DFT results

With PBEsol+SOC, we obtain for the (100) surface of TiAgAl2 in I-4m2 (3.9 Å film) a surface energy per unit area of 1.79 J/m². With HSE06 hybrid DFT, we obtain for a (100)-oriented surface of ordered CsCl₀.₇₅Br₀.₂₅ in I4/mmm (10.5 Å thick film) a surface energy per unit area of 0.09 J/m². With DFT (PBEsol), we obtain for the (11-20) surface of Ti3AgTe6 in R-3 (13.1 Å film) a surface energy per unit area of 0.48 J/m². Calculations on a (001)-oriented surface of LiGdO₂ in Pnma (7.9 Å thick film) with PBEsol+SOC yield a surface energy per unit area of 1.80 J/m². Calculations on a (100)-oriented surface of Ca₂Zn₃ in Immm (8.8 Å thick film) with HSE06 hybrid DFT (remark: doubtful: it includes the strain energy of another functional's geometry) yield a surface energy per unit area of 0.81 J/m². With DFT (PBEsol), we obtain for a (010)-oriented surface of ordered Sc₀.₇₅Ga₀.₂₅N in C2/m (7.8 Å thick film) a surface energy per unit area of 2.72 J/m². With DFT-LDA, we obtain for the (001) surface of Pd2InSb in P21/c (9.2 Å film) (remark: doubtful: it includes the strain energy of another functional's geometry) a surface energy per unit area of 1.50 J/m². Calculations on a (100)-oriented surface of marcasite-type NiSe₂ (4.8 Å thick film) with DFT (PBEsol) yield a surface energy per unit area of 0.90 J/m². Calculations on a (110)-oriented surface of TiRu₅Al₄ in P4/mmm (6.4 Å thick film) with r2SCAN meta-GGA yield a surface energy per unit area of 2.51 J/m². Calculations on a (100)-oriented surface of CaPt₃P in I4mm (6.0 Å thick film) with r2SCAN meta-GGA yield a surface energy per unit area of 1.27 J/m². With r2SCAN meta-GGA, we obtain for a (112̄0)-oriented surface of RhPt₃ in R3̄m (5.5 Å thick film) a surface energy per unit area of 2.22 J/m². With SevenNet-0 (machine-learned potential), we obtain for a (110)-oriented surface of HfZr₂Ag in P4/mmm (4.4 Å thick film) a surface energy per unit area of 1.34 J/m². With DFT-LDA, we obtain for a (100)-oriented surface of MgYSn₂ in I4/mmm (4.5 Å thick film) (remark: doubtful: it includes the strain energy of another functional's geometry) a surface energy per unit area of 0.92 J/m². Calculations on the (10-11) surface of D019 Fe3Ge in P63/mmc (12.0 Å film) with WC (remark: doubtful: it includes the strain energy of another functional's geometry) yield a surface energy per unit area of 2.71 J/m². With r2SCAN meta-GGA, we obtain for a (101)-oriented surface of YAuBi₂ in P4/nmm (8.3 Å thick film) (remark: doubtful: it includes the strain energy of another functional's geometry) a surface energy per unit area of 0.55 J/m². Calculations on a (101)-oriented surface of Tl₂SeI₄ in I4/mmm (17.6 Å thick film) with DFT (PBEsol) yield a surface energy per unit area of 0.07 J/m².